Calculated properties

Within PBEsol ΔSCF on r2SCAN+rVV10 geometries, an O atom (in O2; bonded to O, and to Ru of the surface) of reacted O3 (split into O (on Ru) and O2 (on Ru)) on Ru(0001), with a quarter layer of O in hcp hollows (2×2) (coverage 0.99 per nm²) (remark: other products may be lower) is found to have an O 1s BE (vs. EF, one-point calibration to experiment) of 530.64 eV.
the reaction SiH* → H* + Si* on Si-terminated hexagonal MoSi2(10-11) was studied in harmonic transition-state theory on RPBE//rev-vdW-DF2, where its log10 of the forward rate constant in s⁻¹ at 200 °C equals 6.9, its log10 of the forward rate constant in s⁻¹ at 300 °C equals 8.0, its log10 of the forward rate constant in s⁻¹ at 400 °C equals 8.8 and its 300 °C reverse rate constant per site at unit coverages, log10(k/s⁻¹) equals 6.9.
Within r2SCAN+rVV10, the band of the umbrella of GeH3 bonded to Ge (one mode per cell) at the reacting site after the step GeH4(g) → GeH3* + H* (at the two atoms of one dimer (bare Ge and bare Ge)) on otherwise H-terminated Si(001)-2×1 (2.4 nm² cell) (remark: not checked against measurements; this method's intensities are noisy on Si and Ge, and weak ones by twofold or more; the product may have lower forms) is found to have an IR band intensity per simulation cell (electric field along the surface normal) of 100 km/mol.
Sb on Al's site in α-Al2O3 in R-3c (charge -3, spin 1/2, about C1 symmetry, nucleus: Al with 6 O at 1.82 to 1.99 Å, 4.65 Å from the atom with the most spin) was studied in r2SCAN on HSE06 geometries (remark: this charge is never the stable one; the isotropic part lacks core polarization), where its ²⁷Al isotropic hyperfine coupling constant equals 34.6 MHz and its ²⁷Al dipolar hyperfine coupling b (A∥ = a_iso + 2b) equals 1.64 MHz.
Within LAK on r2SCAN+rVV10 geometries, As-doped 2H-MoSe₂ (P63/mmc) with 1% of Se sites substituted (3.2×10²⁰ cm⁻³) (bulk layered crystal, periodic array of neutral dopants, at the undoped r2SCAN+rVV10 lattice, no spin-orbit coupling) (remark: not checked against measurements) is found to have a folding-corrected band slope dE/dk at the Fermi surface relative to the undoped band's of 0.95, a retained spectral weight (unfolded band, Fermi surface) of 81 %, a fraction of the band's weight on arsenic at the Fermi surface of 3.4 % and a replaced-atom character of the undoped band at the Fermi surface of 0.3 %.
the homogeneous gas reaction TiF₄ + CH₃ → TiF₃ + CH₃F (abstraction route) was studied in ωB97M-V//ωB97X-D3(BJ) (remark: this method missed its lab check on transition metals' reaction enthalpies), where its molar reaction enthalpy ΔrH at T = 298 K equals 70.6 kJ mol⁻¹, its Gibbs free energy change for the reaction at 100 °C and 1 bar equals 62.6 kJ mol⁻¹, its Gibbs free energy change for the reaction at 200 °C and 1 bar equals 61.2 kJ mol⁻¹, its Gibbs free energy change for the reaction at 300 °C and 1 bar equals 60.1 kJ mol⁻¹ and its Gibbs free energy change for the reaction at 400 °C and 1 bar equals 59.4 kJ mol⁻¹.
substitutional Ti at a lattice site 0.7 Å below the stepped Ir(211) surface was studied in rev-vdW-DF2, where its Ti z-coordinate relative to the top atoms of the clean slab (positive towards vacuum) equals -0.64 Å, its displacement Δr of Ti from its nominal lattice site equals 0.07 Å, its r(Ti–nearest Ir) equals 2.58 Å, its atoms-in-molecules (AIM) charge of titanium equals 1.44 e and its largest host-lattice atomic displacement u_max equals 0.06 Å.
Within rev-vdW-DF2, the surface reaction AlBrCl₃* → AlBrCl₂* + Cl* on the Al-terminated γ-TiAl(110) surface (remark: this method missed its lab check; DFT didn't follow the whole path) is found to have a forward barrier Ea,fwd, referenced to the adsorbed reactant of 0.99 eV.
Within r2SCAN, an O atom (bonded to 2 Ga at 1.77 to 1.78 Å) in In-Ga-Zn oxide (amorphous, 2:3:1 metal atomic ratio) (defect-free, quenched sample 1) (remark: such values missed their lab check; a learned potential made the glass) is found to have a ¹⁷O quadrupolar coupling constant C_Q of -5.10 MHz and a ηQ of 0.89.
CH₃CH₂CH₃(ads) on the mixed Si–Ti termination of C54-TiSi₂(131) (unit cell edges a < b < c) was studied in detailed balance with unit sticking on rev-vdW-DF2 (remark: this method missed its lab check on binding energies), where its base-10 logarithm of the desorption rate constant in s⁻¹ at 200 °C equals 9.0, its base-10 logarithm of the desorption rate constant in s⁻¹ at 300 °C equals 10.1 and its base-10 logarithm of the desorption rate constant in s⁻¹ at 400 °C equals 10.8.
Within rev-vdW-DF2, SiBr₄(ads) → SiBr₃(ads) + Br(ads) on Si-terminated Mo₃Si(110) (remark: not checked against measurements) is found to have a reaction energy with each species adsorbed separately of -1.62 eV.
aqueous [Zn(C3H4N2)(OH)(H2O)3]⁺ (trigonal bipyramidal, singlet, ligand bound by 1 ring N, protonated at ring N; ligand, in any protonation state: pyrazole) was studied in B3LYP-D4/C-PCM with 12 explicit outer waters, where its average Zn–N(ring) bond length equals 2.031 Å, its ⟨r(Zn–OOH)⟩ equals 1.951 Å, its average Zn–Ow bond distance equals 2.164 Å, its number of H-bonds donated by the solute to the outer waters equals 7 and its number of HOH···solute hydrogen bonds from the outer waters equals 3.
Within HSE06, an interstitial nickel atom (Niᵢ) in monoclinic HfO₂ (charge +1, spin 1/2, about Ci symmetry, nucleus: Hf with 7 O at 2.03 to 2.28 Å, 4.72 Å from the atom with the most spin, mean of 2 alike) is found to have an atomic spin population (Voronoi partitioning) of -0.001 electrons and a d-orbital spin population in the atom's PAW sphere of -0.001 electrons.
Within DD-PBE0, amorphous InGaZnO4 of low density (5.53 g/cm³) (remark: a learned potential made the glass) is found to have an optical dielectric constant of 3.42.
A Ga atom (bonded to 5 O at 1.88 to 2.09 Å) in In-Ga-Zn oxide (amorphous, 2:2:1 metal atomic ratio) (defect-free, quenched sample 2) was studied in HSE06 on r2SCAN geometries (remark: such values missed their lab check; a learned potential made the glass), where its quadrupole interaction constant C_Q of the ⁷¹Ga nucleus equals -12.0 MHz.
the gas-phase dissociation ZnEt(NCO) → ZnEt + NCO was studied in B2GP-PLYP-D3(BJ)//ωB97X-D3(BJ) (remark: not checked against measurements), where its BDE at 0 K equals 4.66 eV.
An O atom (bonded to 1 In, 1 Ga and 1 Zn at 1.78 to 2.08 Å) in In-Ga-Zn oxide (amorphous, 1:2:1 metal atomic ratio) (defect-free, quenched sample 1) was studied in r2SCAN with semicore states (remark: such values missed their lab check; a learned potential made the glass), where its ¹⁷O quadrupolar coupling constant C_Q equals 4.84 MHz.
Within r2SCAN with HSE06 band edges, gold substituting for zirconium (Au_{Zr}) in polar orthorhombic ZrO₂ (remark: spin-orbit coupling matters here, and is left out; less sure for a partly filled d or f shell; a charge may not be stable; the host's gap may be too narrow) is found to have a (1+/0) defect level above the top of the valence band of 1.40 eV, a (1+/0) defect level below the bottom of the conduction band of 4.09 eV, a (0/1-) defect level above the top of the valence band of 1.58 eV and a (0/1-) defect level below the bottom of the conduction band of 3.91 eV.
Within a collision-limit estimate on r2SCAN-D4//PBE0-D3(BJ), the gas-phase reaction BiH2(NEtMe) → BiH2 + NEtMe (remark: not checked against measurements) is found to have a log10 of the upper limit to the high-pressure-limit rate constant (s⁻¹) at 200 °C of 3.1, a log10 of the upper limit to the high-pressure-limit rate constant (s⁻¹) at 300 °C of 5.7 and a log10 of the upper limit to the high-pressure-limit rate constant (s⁻¹) at 400 °C of 7.6.
The reaction Si-O + H2O → Si-OH + H-O of one molecule with one Si-O bond in amorphous-phase MgSiO₃ (at one 1.55 Å bond picked for a low transition state, with the attacked Si bonded to 4 O, and the leaving O to 1 Si and 1 Mg at an angle of 151° to the bond) was studied in r2SCAN+rVV10 (remark: a learned potential made the glass; other bonds change too; rough, as the saddle's unstable mode wasn't resolved; the attacked bond doesn't fully break), where its ZPE correction to the TS energy (relative to the gas-phase molecule and the empty glass) equals 0.07 eV.
zinc blende AlN with Ca on 25% of the cation sites and V on 12.5% of the cation sites (stress-free, one quasi-random Al30Ca12V6N48 cell) was studied in LDA (remark: not checked against measurements), where its energy relative to the rock salt phase equals -83.9 meV per formula unit.
LaNiBN in P4/nmm (r2SCAN structure) was studied in r2SCAN + Boltzmann transport with a constant relaxation time (remark: this method missed its lab check on Hall coefficients for a constant mean free path), where its low-field Hall coefficient R0 for H ∥ a at T = 295 K equals -2.10 ×10⁻¹⁰ m³/C, its low-field ordinary Hall coefficient RH at 295 K for B ∥ c equals -0.594 ×10⁻¹⁰ m³/C and its direction-averaged ordinary low-field Hall coefficient RH at 295 K (negative for electrons) equals -1.60 ×10⁻¹⁰ m³/C.
Within harmonic transition-state theory on optB88-vdW//rev-vdW-DF2, the reaction Cu(CH3)* → Cu* + CH3* on Al-terminated θ-CuAl2(001) (remark: the same calculation in rev-vdW-DF2 missed its lab check on barriers; the surface itself rearranges; the saddle has no imaginary mode on a rigid slab) is found to have a 300 °C reverse rate constant per site at unit coverages, log10(k/s⁻¹) of 8.1.
a two-atom system of uncharged Ga and Au in free space (lowest electronic state found, spin-unrestricted) was studied in scalar-relativistic r2SCAN, where its excess of α over β electrons at an interatomic distance of 1.4 Å equals 0.00, its excess of α over β electrons at an interatomic distance of 1.5 Å equals 0.00, its excess of α over β electrons at an interatomic distance of 1.6 Å equals 0.00, its excess of α over β electrons at an interatomic distance of 1.8 Å equals 0.00, its excess of α over β electrons at an interatomic distance of 2 Å equals 0.00 and its excess of α over β electrons at an interatomic distance of 2.2 Å equals 0.00.
the Ta_W-V_S defect pair in a free-standing 2H-WS₂ monolayer was studied in rev-vdW-DF2 (remark: not checked against measurements), where its formation energy when neutral (from bcc Ta, bcc W and α-S) equals 2.49 eV.
Within r2SCAN+rVV10, the reaction Ga (adatom) + Ge (top layer) → Ga (top layer) + Ge (adatom) (an adatom's exchange into the top layer) on clean Ge(001)-2×1 (2.56 nm² cell) is found to have a zero-point correction to the activation barrier of -0.01 eV and a zero-point correction to ΔE_rxn of 0.00 eV.
The reaction Ru(PhEt)(Et-chd) → Ru(PhEt)* + Et-chd (Ru(PhEt)(Et-chd) = (1-ethyl-1,4-cyclohexadiene)(ethylbenzene)ruthenium) at a full inhibitor layer of acetic acid (bound by AcOH + OH* → C2H3O2* + H2O; 3.4 per nm²) on amorphous SiO₂ with 4.1 OH per 100 Å² of surface (1.45 nm² cell, gas at 10 Pa) was studied in transition-state theory on optB88-vdW//r2SCAN+rVV10 (remark: not checked against measurements; from a constrained structure, not a true saddle; one patch of a glass that a learned potential made; the constraint may raise the top; the slab has a lower form; the true top may be higher; with estimated vibrations), where its log10 k_fwd (k_fwd in s⁻¹, adsorbed reactant) at 250 °C equals -15.5.
Within r2SCAN + defect scattering theory, the aluminum self-interstitial (Alᵢ) in Al₃Zr in I4/mmm (D023 structure) (remark: not checked against measurements; may not be converged with the cell's size; a host atom left its site as it relaxed; another form has nearly the same energy) is found to have an isotropic average of the dilute-limit defect resistivity per at.% of 11.0 μΩ cm per at.%, a dilute-limit defect resistivity per at.% for current along a of 6.19 μΩ cm per at.% and a Δρ0,c per at.% in the dilute limit of 20.6 μΩ cm per at.%.
A freestanding 0.69-nm-thick (112)-oriented thin film of Al₃Ti in I4/mmm (D022 structure, 3 atomic layers) was studied in RPBE on rescaled r2SCAN geometries (remark: functionals differ widely on its moments), where its density of states at the Fermi level equals 0.791 states/(eV atom).
Within r2SCAN+rVV10, a freestanding (001)-oriented antipolar Pbca Hf₀.₅Zr₀.₅O₂ thin film with a thickness of 5 cation layers (indexed on a 10.0 × 5.2 × 5.1 Å cell, Hf and Zr in alternate planes, bare) (remark: this method missed its lab check) is found to have a Δd_1,2/d_bulk (cation layers counted from the surface, average of both surfaces) of -1.6 % and a Δd_2,3/d_bulk (cation layers counted from the surface, average of both surfaces) of 0.0 %.
The reaction Mo(CO)6 → MoC6O6(NH2)* (in which the surface's Si-N bond parts, with what it took from the surface in brackets) at a full inhibitor layer of benzotriazole (bound by benzotriazole + NH2* → C6H4N3* + NH3; 3.4 per nm²), less one molecule per cell, on amorphous Si3N4 with 4.3 NH2 and 4.3 NH per nm² (1.16 nm² cell, gas at 10 Pa) was studied in transition-state theory on ωB97M-V//r2SCAN+rVV10 (remark: not checked against measurements; from a constrained structure, not a true saddle; its edge-sharing tetrahedra may be unusually reactive; one patch of a glass that a learned potential made; the final products' energy is unknown; the slab has a lower form; with estimated vibrations), where its log10(r_net / s⁻¹) per site at 150 °C, competing reactions neglected equals -39.0, its log10(r_net / s⁻¹) per site at 250 °C, competing reactions neglected equals -31.6 and its log10(r_net / s⁻¹) per site at 350 °C, competing reactions neglected equals -26.6.
Within HISS, an interstitial carbon atom (Cᵢ) in beta-Ga₂O₃ (net spin 0 μB at charge +4 and 1 μB at charge +3) (remark: one charge is never the lowest (negative U); from an extrapolated curve; such barriers missed their lab check, and real ones can be far lower) is found to have a classical activation energy for electron capture at charge +4, from the CC diagram of 0.00 eV and an Eb (Marcus), electron capture, q = +4 of 0.01 eV.